Computed values

* Y₂C₃N₆ in C2/m, Ge_N (site 3 of 3), 1 out of 18: r2SCAN net spin moment of the cell 1 μB, largest spin moment on one atom 0.086 μB
* LuSBr in Pmmn, neutral Hᵢ, supercell of 24 atoms: r2SCAN+D3(BJ) net spin moment of the cell 1 μB, largest spin moment on one atom 0.399 μB
* NbLaMg₂N₄ in Pmn2₁, Se_N (site 3 of 3), 1 out of 16: r2SCAN+D3(BJ) net spin moment of the cell 1 μB, largest spin moment on one atom 0.240 μB
* CaWO4 in C2/c, Hf substituting for Ca, 1 in 4: SOGGA (remark: doubtful: the moment doesn't fit the electron count, so bands are partly filled on this k-mesh) net spin moment of the cell 0.887 μB, largest spin moment on one atom 0.613 μB
* Bi₂S₃O₁₂ in C2/c, Zn_Bi, 1 out of 4: PBEsol net spin moment of the cell 1 μB, largest spin moment on one atom 0.158 μB
* Fe₄ZrCaSi₄ in P4/mmm, neutral Zr_Fe, supercell of 40 atoms: PBEsol (remark: doubtful) net spin moment of the cell 0.075 μB
* Sn₃Ge₁₁Si₂ in P3m1, neutral V_Ge (site 6 of 11), supercell of 48 atoms: HSE06 (remark: doubtful) net spin moment of the cell 0.005 μB
* TiFe2Ga in Fm-3m, neutral Fe vacancy, 32-atom cell: BEEF-vdW (remark: doubtful) net spin moment of the cell 7.13 μB